aluminium trichloride, Al-site Ge in a sheet, 25% Ge doping
functional: HSE06+D3(BJ)
calculated max. energy gap near E_F: 3.694 eV
calculated ε(lowest unoccupied) − ε(highest occupied): 1.037 eV
net μ_spin per cell: 1 μ_B
largest atomic spin magnetic moment: 0.291 μ_B

Hf₄CN₃ in Pm-3m, #221
functional: SevenNet-0 (machine-learned potential)
V/N: 11.9 Å3/atom

hafnium silicon selenide in P4/nmm, #129, neutral Si-on-Se antisite, 24-atom supercell at -1% (001) epitaxial strain
functional: rSCAN
calculated ε(lowest unoccupied) − ε(highest occupied): 0.000 eV

Mg₇SeTe₆ in R-3m, #166, neutral Mg vacancy (site 4 of 4), 42-atom simulation cell, with respect to the elemental phases
functional: PET-OMat-S (machine-learned potential)
E_f: 2.43 eV

defect chalcopyrite cadmium aluminum sulfide in I-4, #82, neutral Al vacancy (site 1 of 2), 35-atom simulation cell, with respect to the elemental phases
functional: DFT (PBE)
remark: doubtful: it includes the strain energy of another functional's geometry
E_f: 5.62 eV

intermetallic Ni₂Cu₅(100) in C2/m, #12, 8.2 Å thick
functional: DFT (PBEsol)
surface formation energy: 2.06 J/m²

TiGeSi(110) in Fdd2, #43, 8.5 Å thick
functional: DFT-LDA
E_vac − E_F: 4.46 eV

AuCu in P-6m2, neutral Au-on-Cu antisite, 36-atom cell
functional: DFT (PBE)
mean outward relaxation of the nearest neighbours around the defect: 0.052 Å
maximum displacement of a host atom from its unrelaxed position: 0.115 Å

CdSnHg₂TeS₃ in I4/mmm, #139
functional: DFT (PBEsol)
formation energy from the elements: -0.23 eV/atom

titanium chromium antimonide TiCrSb₂, (10-10)-oriented film, thickness ≈ 14 Å, As substituted for the outermost Sb
functional: DFT (PBEsol)
mean nearest-neighbour distance: 2.644 Å
thickness between the outermost atoms: 12.10 Å
distance from a substituent to the closest unsubstituted atom of the slab: 2.533 Å

hcp titanium, substitutional Hf, doped at 1 in 36, biaxially strained by +1.6% in the (0001) plane
functional: PET-OMAD-S (machine-learned potential)
substitution energy: 0.10 eV

gold, (001)-oriented film, thickness ≈ 12 Å, Nb substituted for the outermost Au
functional: r2SCAN meta-GGA
E_vac − E_F: 4.58 eV